DFT results

According to MGGAC, Ti2CN (P3m1) has a density of states within about 0.4 eV of the Fermi energy of 0.298 states/eV per atom.